crystal & space group & functional & result \\
\hline
CoNi3Be4 & Im-3m & r2SCAN & net spin moment 0.00 μB per atom \\
cubic LiRh$_{2}$As & Fm-3m & r2SCAN & volume 12.7 Å³ per atom \\
monoclinic TaV$_{2}$P$_{6}$ & C2/m & r2SCAN & volume 14.4 Å³ per atom \\
orthorhombic ordered K$_{1.5}$Na$_{0.5}$MgSiO$_{4}$ & Pca2$_{1}$ & Slack's formula on r2SCAN+rVV10's elastic constants & phonon thermal conductivity at T = 300 K (Slack model) 1.8 W m-1 K-1 \\